First-principles data

Compound & Functional & Remark & one-step enthalpic barrier at 298 K [kJ/mol] & Single-step Gibbs free energy barrier at 298 K and 1 bar [kJ/mol] & Single-step Gibbs free energy barrier at 500 K and 1 bar [kJ/mol] & Single-step Gibbs free energy barrier at 700 K and 1 bar [kJ/mol] \\
\hline
gas-phase reaction Ga(vinyl)Cl2 → GaHCl2 + C2H2 & ωB97M-V//PBE0-D3(BJ) & not checked against measurements & 251.4 & 253 & 253 & 253 \\